{"formula": "TiSi2", "sg": "Fddd", "case": "C54 (b < a < c), compression along [100] with the remaining stresses relaxed", "xc": "r²SCAN", "remark": "past the first instability in r2SCAN", "lateral strain in the [010] direction at 12% axial compression [%]": 0.9, "lateral strain in the [010] direction at 14% axial compression [%]": 1.3, "lateral strain in the [010] direction at 14.8% axial compression [%]": 1.6, "lateral strain in the [010] direction at 15% axial compression [%]": 1.6}